Simulation summary

## OTi5 (No. 15), neutral nitrogen at an interstitial site (N(i)), supercell size: 36 atoms
r2SCAN results
largest displacement of a host atom: 0.059 Å

## Cd2OSe (No. 122)
revTPSS results
remark: doubtful: it includes the strain energy of another functional's geometry
E_form: -0.71 eV per atom

## AuBaPd2(11-20) surface (No. 166), 4.6 Å thick film
HSE06 results
density of states within about 0.2 eV of the Fermi energy: 0.454 states/eV per atom

## CoRu3V4 (No. 229)
PET-OMat-S (machine-learned potential) results
E_form: -0.18 eV per atom

## NbB2 (niobium diboride) (No. 164)
HSE06 results
density of states within about 0.4 eV of the Fermi energy: 0.289 states/eV per atom

## RuCoNi (C2/m)
MACE-MPA-0 (machine-learned potential) results
V/N: 12.0 Å^3/atom

## Al2Au2Y (No. 139)
TM results
density of states within about 0.2 eV of the Fermi energy: 0.488 states/eV per atom

## Pt5Ti, (100) slab, around 10 angstroms thick, outermost platinum swapped out for copper
HISS results
calculated Eg: 0.00 eV

## CaSn2 (No. 166)
HSE06 results
density of states within about 0.2 eV of the Fermi energy: 0.151 states/eV per atom
mean magnitude of the group velocity on the Fermi surface: 5.105 10⁵ m/s

## Ca2ScPd3As4 (P-4m2), neutral As vacancy (site 2 of 3), 40-atom cell
r2SCAN results
density of states within about 0.4 eV of the Fermi energy: 0.337 states/eV per atom

## MgAu2Bi (P4/mmm)
PBEsol results
V/N: 20.3 Å^3/atom

## Co2Cu5 (R-3m), (11-20) surface, 3.7 Å film
MEAM (force field) results
surface energy γ: 1.60 J m-2

## L10 FeNi(110) surface (No. 123), 5.2 Å thick film
PBEsol results
total magnetic moment per atom: 1.73 μB/atom

## ordered HfS1.75Se0.25 (No. 8), freestanding sheet, 1L
rVV10 results
electron affinity: 5.21 eV

## ScInTe3 (Cmc21), sheet, 2 layers
HSE06 results
electron effective mass m*: 0.29 mₑ

## orthorhombic copper zinc silicon selenide, manganese atom occupying a silicon lattice site (MnSi), site fraction 1/4
MACE-MPA-0 (machine-learned potential) results
substitution energy E_sub: 0.27 eV

## Au2TiZn2(001) surface (No. 63), 8.6 Å thick film
rev-vdW-DF2 results
remark: doubtful: it includes the strain energy of another functional's geometry
surface energy γ: 1.39 J m-2

## Na2CuAs (Cmcm), neutral Cu vacancy, 32-atom cell
optB86b-vdW+U results
remark: doubtful
calculated largest spacing between adjacent energy levels near the Fermi level: 0.660 eV

## FeGaInO4 (No. 74)
r2SCAN+rVV10 results
density of states within about 0.4 eV of the Fermi energy: 0.119 states/eV per atom
spin polarization near EF: -87.69 %
max. atomic spin moment ms: 3.589 μ_B

## Ta4AuSiC2 (P-6m2)
SOGGA results
remark: doubtful: it includes the strain energy of another functional's geometry
E_form: -0.55 eV per atom

## Ba2BiCu3O6(101) surface (No. 123), 7.3 Å thick film
HSE06 results
density of states within about 0.2 eV of the Fermi energy: 0.333 states/eV per atom

## K2PbSe4Sn2(010) surface (No. 12), 4.2 Å thick film
r2SCAN+rVV10 results
ionization energy: 4.86 eV

## Cl3HMn (No. 2), freestanding sheet, 1L
SOGGA results
remark: not the ground state
ionization energy: 5.84 eV

## IrMg3Pt2Y3(10-10) surface (No. 189), 6.3 Å thick film
HISS results
remark: doubtful
density of states within about 0.2 eV of the Fermi energy: 0.523 states/eV per atom

## CoIrMo6 (No. 200)
r2SCAN results
V/N: 15.0 Å^3/atom

## Ta5As2P3 (P-6m2), B substituting for P (site 2 of 2), 1 in 9
r2SCAN results
lattice parameter a: 3.335 Å
c: 16.83 Å
⟨d⟩ from the doped site to its 6 NNs: 2.406 Å
relative variation of the volume per atom: -1.076 %

## BiCuPd14 (No. 38), neutral copper antisite on the palladium site (CuPd) (site 6 of 7), relative to the pure elements, supercell of 32 atoms
r2SCAN results
formation energy: 0.10 eV

## CrAu8Ag2 (P-1), (100) surface, 9.8 Å film
HISS results
remark: not the ground state
calculated Eg: 0.00 eV

## Ag5Sn (No. 65)
PBEsol results
lowest zone-center optical phonon frequency (negative if imaginary): 81.71 1/cm

## NiRuScZn (No. 216), hafnium atom occupying a scandium lattice site (HfSc), site fraction 1/8
PET-MAD-S 1.6 (machine-learned potential) results
substitution energy E_sub: -0.24 eV

## Hf3MgPd12 (No. 123), neutral magnesium antisite on the hafnium site (MgHf) (site 2 of 2), supercell size: 32 atoms
OFR2 results
density of states within about 0.4 eV of the Fermi energy: 0.548 states/eV per atom

## CCrN2Ti2 (No. 71)
HSE06 results
density of states within about 0.2 eV of the Fermi energy: 0.153 states/eV per atom
spin polarization near EF: -43.71 %
max. atomic spin moment ms: 2.458 μ_B